Computed values

With HSE06 hybrid DFT, we obtain for a neutral Sr vacancy in SrRhGe3 in I4mm (25-atom cell) an average DOS within approximately ±0.4 eV of the Fermi level of 0.398 states/eV per atom.
With HSE06 hybrid DFT, we obtain for substitutional tin on the aluminum site (Sn(Al)) (12-fold site) in Al₆Co₅ in C2/m (1 out of 18) an average DOS within approximately ±0.4 eV of the Fermi level of 0.256 states/eV per atom.